DFT results

clean GaN(101̄0) surface, Ga atom (bonded to 3 C, and to N of the surface) of intact adsorbed GaMe3, coverage 1.01 per nm² by r²SCAN ΔSCF on r²SCAN+rVV10 geometries (remark: not checked against measurements; at best metastable, as a reacted form is lower) → XPS shift ΔEB of Ga 2p3/2 relative to Ga with 3 C neighbours in trimethylgallium vapour -2.26 eV, Ga 2p3/2 ΔEi, initial-state part, relative to Ga bonded to 3 C in gaseous TMGa -0.58 eV, final-state part of the Ga 2p3/2 CLS vs. Ga bonded to 3 C in gas-phase trimethylgallium -1.68 eV
bare In0.5Ga0.5As(110), surface Ga atom (bonded to 3 As, and to N of the adsorbate; 0.6 Å below the adsorbate-free surface's top heavy atom) beside intact adsorbed N2H4, coverage 0.69 per nm² by PBEsol ΔSCF on r²SCAN+rVV10 geometries (remark: its lab check passed, but had no case like this; the alloy is an ordered stand-in) → Ga 2p3/2 binding energy shift relative to the substrate peak -0.03 eV
hydroxylated α-Al₂O₃(0001) surface with 15.3 bridging OH groups per nm², Ga atom (bonded to 3 N, and to O of the surface) of intact adsorbed Ga(NMe2)3, coverage 0.73 per nm² by HSE06 ΔSCF on r²SCAN+rVV10 geometries (remark: not checked against measurements) → core-level Ga 2p3/2 binding-energy shift (relative to Ga bonded to 3 N in gaseous Ga(NMe2)3) -1.08 eV
Si₀.₅Ge₀.₅(100)-2×1 with 1 ML of Cl (one on every dimer atom), Ga atom (in C2H6Ga; bonded to 2 C, and to 2 Cl of the surface) of reacted GaMe3 (split into C2H6ClGa (with Cl from the slab, on Cl) and CH3 (on Ge)), coverage 0.82 per nm² by PBEsol ΔSCF on r²SCAN+rVV10 geometries (remark: not checked against measurements; one random arrangement of the alloy; other products may be lower) → XPS shift ΔEB of Ga 2p3/2 relative to Ga with 3 C neighbours in trimethylgallium vapour -0.28 eV